First-principles data

We ran PBEsol on Au2SnSb2 [R-3m, no. 166] and found that its DOS near E_F (about ±0.4 eV) is 0.488 states/eV per atom.
When a neutral Ti monovacancy (VTi) (site 3 of 3) in Ti5Cu3 [P4/mmm, no. 123] (32-atom cell) is calculated with PBEsol, the DOS near E_F (about ±0.4 eV) is 1.079 states/eV per atom.
We ran r2SCAN+D3(BJ)+SOC on W2N3 [P63/mmc] and found that its DOS near E_F (about ±0.4 eV) is 0.359 states/eV per atom.
When Na5GaGe2 [P2_1/m, no. 11] is calculated with PBEsol, the DOS near E_F (about ±0.4 eV) is 0.178 states/eV per atom.
We ran r²SCAN on Ba substituting for Sr in SrY3Zn4 [P4/mmm] (1 in 4) and found that its DOS near E_F (about ±0.4 eV) is 0.718 states/eV per atom.
When a Bi-for-Zr substitution (BiZr) (site 1 of 2) in Zr4SnS8 [R-3m, no. 166] (1 in 8) is calculated with HSEsol, the DOS near E_F (about ±0.4 eV) is 0.283 states/eV per atom.
When double perovskite Ba2YMoO6 is calculated with PBEsol, the DOS near E_F (about ±0.4 eV) is 0.350 states/eV per atom.
We ran r²SCAN on an Ag-for-Au substitution (AgAu) in YNiAu [P2_1/c, no. 14] (1 in 8) and found that its DOS near E_F (about ±0.4 eV) is 0.629 states/eV per atom.
We ran LDA on a Cl-for-N substitution (ClN) (next to 6 Hf) in Hf3ZrCN2 [R3m, no. 160] (1 in 8) and found that its DOS near E_F (about ±0.4 eV) is 0.426 states/eV per atom.
We ran r2SCAN+rVV10+SOC on a Cd-for-Co substitution (CdCo) in Co2ZrSi2 [I4/mmm, no. 139] (25% Cd) and found that its DOS near E_F (about ±0.4 eV) is 0.543 states/eV per atom.
When Ti2NbSi6 [C222, no. 21] is calculated with PBEsol, the DOS near E_F (about ±0.4 eV) is 0.331 states/eV per atom.
When a Cd-for-Al substitution (CdAl) in Ca2AlO4 [I4/mmm, no. 139] (1 in 5) is calculated with LDA, the DOS near E_F (about ±0.4 eV) is 0.565 states/eV per atom.